covellite CuS (213̄0) (P6₃/mmc, hexagonal) was studied in r²SCAN, where its work function equals 5.35 eV.

The (010) surface of HfZr3Se6 (C2/m) was studied in r²SCAN, where its work function equals 4.17 eV.

SnBa₃N (213̄0) (P6₃/mmc, hexagonal) was studied in r2SCAN+rVV10, where its work function equals 2.43 eV.

In₆Ba (010) (Cmmm, orthorhombic) was studied in r²SCAN, where its work function equals 2.90 eV.

Within r²SCAN, the (114) surface of Hf4Ni3P8 (P-4m2) (no spin) is found to have a work function of 4.57 eV.

The (10-1) surface of Zr2NiAs (P21/m) (no spin) was studied in r²SCAN, where its work function equals 3.06 eV.

Within r²SCAN, Y₃GeSe₂ (105) (Immm, orthorhombic) is found to have a work function of 2.91 eV.

NiFe₄ (231) (I4/m, tetragonal) was studied in r²SCAN, where its work function equals 4.29 eV.

Heusler InTiCu₂ (110) was studied in r²SCAN, where its work function equals 4.70 eV.

Within r²SCAN, Fe₂W (103) (I4/mmm, tetragonal) is found to have a work function of 4.85 eV.

Within r²SCAN, C14 Zn₂Ti (112̄2) (P6₃/mmc, hexagonal) is found to have a work function of 4.21 eV.

Pt₂Ca₂Ge (110) (C2/c, monoclinic) was studied in r²SCAN, where its work function equals 2.41 eV.